Calculated properties

Task: estimate the RPBE//rev-vdW-DF2 result for the reaction CH2CHCH2O* → CH2CHCH2* + O* on Ru(0001).
Answer: activation energy (Ea) relative to the adsorbed reactant state 0.61 eV

Task: estimate the r2SCAN+rVV10//rev-vdW-DF2 result for the reaction Mo(CH2CHCH2)Cp(CO)2* → Mo(CH2CHCH2)Cp(CO)* + CO* on Mo(110) precovered with 1.7 (Cp) per nm² (1.75 nm² cell) (remark: the same calculation in rev-vdW-DF2 missed its lab check on clean surfaces' barriers; an adsorbed state may be short-lived).
Answer: activation energy (Ea) relative to the adsorbed reactant state 0.34 eV